{"compound": "reaction Ru(CH2C(CH)CH2)(cymene)* → Ru(cymene)* + CH2C(CH)CH2* on Ru(0001)", "system": "cymene: p-cymene", "method": "r2SCAN+rVV10//rev-vdW-DF2", "remark": "this method puts whole depositions too far uphill", "energy of reaction with all species adsorbed separately [eV]": 0.03}
{"compound": "Mo(110) (clean surface)", "system": "reaction MoCp2H2 → C10H11Mo* + H* (by C-H scission; MoCp2H2 = bis(cyclopentadienyl)dihydridomolybdenum) at a full inhibitor layer of butanethiol (bound by BuSH → C4H9S* + ½ H2; 5.9 per nm²), less one molecule per cell,, 1.54 nm² cell", "method": "optB88-vdW//r2SCAN+rVV10", "remark": "not checked against measurements; the inhibitors move aside, over an unknown barrier", "ΔEr for forming the adsorbed products from the non-interacting reactants [eV]": 0.58}